compound & space group & theory & density of states within about 0.2 eV of the Fermi level [states/eV per atom] & spin polarisation near the Fermi level [%] & largest spin moment on one atom [μB] \\
\hline
VP2S6 & R3 & r2SCAN+rVV10 & 0.325 & 99.95 & 1.396 \\